First-principles data

| Crystal | Symmetry | Case | Functional | Remark | Result |
|---|---|---|---|---|---|
| amorphous Ga-Zn oxide (Ga:Zn = 1:5) | - | O atom (bonded to 1 Ga and 3 Zn at 1.89 to 2.08 Å), defect-free, quenched sample 6 | HSE06 on r2SCAN geometries | such values missed their lab check; a learned potential made the glass | ¹⁷O NMR quadrupolar coupling parameter C_Q 2.12 MHz |
| Ge substituting for one Si atom at a depth of 0.7 Å in Si/Ti-terminated TiSi(210) | - | axes b < c < a | r2SCAN+rVV10 on rescaled rev-vdW-DF2 geometries | the same calculation in rev-vdW-DF2 missed its lab check on pure metals | reaction energy ΔE for host + Ge(s) → Ge-substituted host + Si(s) 0.11 eV; impurity segregation energy, E(this site) − E(same site type 5.0 Å deep) -0.24 eV |
| Ru-Ti compound RuTi | Pm-3m | lithium diffusion via vacancies, on Ru's site, paired with a vacancy of Ru, rich limits set by the pure elements or spontaneous vacancies, ignoring other compounds | RPBE on r2SCAN geometries | the same calculation in r2SCAN missed its lab check; an upper bound; diffusion in real samples may be far faster | diffusion activation energy at the equilibrium vacancy concentration under Ru-rich conditions 6.35 eV; diffusion activation energy at the equilibrium vacancy concentration under Ti-rich conditions 4.87 eV |
| germanium-I | - | substitutional manganese, at the measured lattice, charge -1, spin 2, about Cs symmetry, nucleus: Ge with 3 Ge at 2.43 to 2.44 Å and 1 Mn at 2.46 Å, 2.46 Å from the atom with the most spin | r2SCAN on HSE06 geometries | the isotropic part lacks core polarization | isotropic ⁷³Ge hyperfine constant 1.66 MHz; ⁷³Ge anisotropic hf coupling A_aniso (A∥ = A_iso + 2A_aniso) 0.33 MHz |
| gas-phase CpH elimination CpRh(CO)2 + HBr → RhBr(CO)2 + HCp | - | - | ωB97M-V//ωB97X-D3(BJ) | - | ratio of the Eckart tunneling-corrected to the uncorrected rate constant for the highest TS at 100 °C 2.2; ratio of the Eckart tunneling-corrected to the uncorrected rate constant for the highest TS at 200 °C 1.7; ratio of the Eckart tunneling-corrected to the uncorrected rate constant for the highest TS at 300 °C 1.4; ratio of the Eckart tunneling-corrected to the uncorrected rate constant for the highest TS at 400 °C 1.3 |
| silanol-terminated SiO2 (α-cristobalite, (101) face) with 4.9 single ≡Si–OH sites per nm² | - | surface O atom (bonded to Si, and to Si of the adsorbate; 0.3 Å below the adsorbate-free surface's top heavy atom) beside the adsorbed product of the step O-SiMe(OMe)2* + O3 → O-Si(OMe)2(OOOMe)* (earlier: SiMe(OMe)3 binds at O-H and loses OMe as MeOH), coverage 0.61 per nm² | r2SCAN on r2SCAN+rVV10 geometries | the product may have lower forms | net Bader charge of the oxygen atom in the ground state -1.62 e; Bader charge on core-ionised O, counting the hole's positive charge -0.90 e |
| the gas-phase protolysis Ru(CH3O)F4 + CH3OH → Ru(CH3O)2F3 + HF | - | - | collision-limit rate theory on ωB97M-V//ωB97X-D3(BJ) | this method missed its lab check on rates; no saddle was found, and the real rate may be far lower; a ground state's spin is unsure; needs a change of spin, so may be far slower | log10 of an upper bound on the reaction probability per collision (200 °C, quartet path, high-pressure limit) -0.1; log10 of an upper bound on the reaction probability per collision (300 °C, quartet path, high-pressure limit) -0.1; log10 of an upper bound on the reaction probability per collision (400 °C, quartet path, high-pressure limit) -0.2 |
| the product complex of the gas-phase ligand exchange GaF3 + SiH(CH3)3 → GaHF2 + SiF(CH3)3 | - | singlet | ωB97M-V//ωB97X-D3(BJ) | not checked against measurements | ΔH_298 with respect to the isolated reactants -174.7 kJ/mol |
| gaseous Ga(Me-amd) | - | name: (N,N'-dimethylacetamidinato)gallium | binary-encounter-Bethe (BEB) theory on G0W0 levels//ωB97X-D3(BJ) | this method missed its lab check | maximum total ionisation cross section by electron impact 19.5 Å² |
| adsorbate-free Pt (111) facet | - | Cl atom (bonded to 3 Pt of the surface) of the adsorbed product of the step SiH2Cl2 → SiH2Cl* + Cl*, coverage 0.94 per nm² | r2SCAN on r2SCAN+rVV10 geometries | the program warned about the relaxation's electronic state; the product may have lower forms | net Bader charge of the chlorine atom in the ground state -0.32 e; Bader charge on core-ionised Cl, counting the hole's positive charge 0.03 e; change in adsorbate Bader electron population from the ground state to the core-hole state (overestimates electron transfer) 0.68 |
| Al4Sb3As | P-43m | substitutional sodium on the aluminum site, an ordered alloy | r2SCAN+rVV10 | this charge state isn't settled | Bader charge of the Na atom in charge state 0 0.78 e |
| bare (100) surface of Si0.5Ge0.5, p(2×2) reconstructed with tilted dimers | - | etch step (*Ge)2(*SiCl)GeCl → the surface without it + GeCl2(g) (GeCl2 leaving, with its neighbour's Cl; once the site has reacted with 1 Cl2), 1.22 nm² cell | r2SCAN+rVV10 | one random arrangement of the alloy; the saddle covers only part of the step; the saddle may be that of another motion; so low a frequency is only rough | TS imaginary frequency (lower bound) 62 1/cm |
| W on Ru(0001)-supported pseudomorphic bilayer Ag (one adatom) | - | - | r2SCAN+rVV10 | the adatom is metastable, as it's lower once it enters or rearranges the surface; the adatom is partly embedded, or the surface buckles under it; the added element's arrangement is assumed | energy change on exchange with a surface atom -1.199 eV |
| the gas-phase protolysis InCp + PH3 → In(PH2) + CpH | - | - | transition-state theory with Eckart tunneling on PW6B95-D3(BJ)//ωB97X-D3(BJ) | the same calculation in ωB97M-V missed its lab check on rates | log₁₀ of the second-order rate constant (cm³ molecule⁻¹ s⁻¹) in the infinite-pressure limit at 100 °C -31.0; log₁₀ of the second-order rate constant (cm³ molecule⁻¹ s⁻¹) in the infinite-pressure limit at 200 °C -27.2; log₁₀ of the second-order rate constant (cm³ molecule⁻¹ s⁻¹) in the infinite-pressure limit at 300 °C -24.7; log₁₀ of the second-order rate constant (cm³ molecule⁻¹ s⁻¹) in the infinite-pressure limit at 400 °C -22.9 |
| diffusion of the pair of substitutional Zn and a vacancy on Ru sites along the Σ5 (310)[001] symmetric tilt grain boundary in CsCl-type RuAl | - | - | RPBE | not checked against measurements | energy barrier to migration along [001] 1.60 eV |
| polar orthorhombic (Pca21) ZrO2 with Sr on 3.12% of the cation sites and W on 3.12% of the cation sites | - | stress-free, one quasi-random Zr30SrWO64 cell, uniform polarization reversal with the polar and spacer layers swapping roles | GGA-PBEsol | not checked against measurements | barrier height for polarization switching 31.8 meV per formula unit; energy offset of the reversed-polarization state from the starting state, without dopant migration 0.4 meV per formula unit; Ps along c (ΔP/2) 53.1 μC cm⁻² |